Calculations on Li2SeO4 (space group P21/c, #14) with PBE0@PBE yield a calculated Eg of 7.2 eV.
With HSE06@PBE, we obtain for the InAlO3(11-20) surface (space group R3m, #160) (film 6.5 angstroms in thickness) a calculated lowest direct band-gap energy E_dir of 3.295 eV.
With DFT-PBE, we obtain for the (100) surface of In4GaAs5 (space group Imm2) (6.5 Å film) an E_surf of 0.5 J m-2.
With DFT-PBE, we obtain for NbMo3Se5Te3 (space group P3m1, #156) a density of electronic states g(E) within roughly 0.4 eV on either side of the Fermi level of 0.255 states/eV per atom and a maximum atom-resolved spin moment of 0.000 μ_B.
With DFT-r2SCAN, we obtain for neutral interstitial Mo (Mo_{i}) in MoNbS4 (space group P-6m2, #187) (supercell of 24 atoms) a density of electronic states g(E) within roughly 0.4 eV on either side of the Fermi level of 0.348 states/eV per atom.
Calculations on In6AlGaP8 (space group P1) with PET-MAD-S 1.6 (machine-learned potential) yield a formation energy of -0.4 eV per atom.
Calculations on the (10-10) surface of TiCrAlC (space group P-3m1) (12.8 Å film) with DFT-PBEsol (remark: doubtful) yield a density of electronic states g(E) within roughly 0.2 eV on either side of the Fermi level of 0.824 states/eV per atom.
With DFT-PBE, we obtain for a sheet of NbWS2Se2 (under +1.6% of biaxial strain in its plane) (remark: doubtful) an E_vac − EF of 5.4 eV.
Calculations on the CaSO4(1 1 0) surface (space group F-43m, #216) (film 9.0 angstroms in thickness) with HSE06@PBE yield a calculated Eg of 5.8 eV.
With DFT-PBE, we obtain for the (010) surface of ZrTa4C5 (space group Immm) (4.5 Å film) an E_surf of 1.7 J m-2.
Calculations on NaLi3S6 (space group Cm) with DFT-PBE (remark: doubtful: it includes the strain energy of another functional's geometry) yield a formation energy of -0.7 eV per atom.
Calculations on ordered Ge0.8Sn0.1Si0.1 (space group Cm, #8) with DFT-PBE yield a density of electronic states g(E) within roughly 0.4 eV on either side of the Fermi level of 0.055 states/eV per atom and an alloy formation enthalpy from the Imm2 parent compounds Ge4Si and Ge4Sn of 5.567 meV atom⁻¹.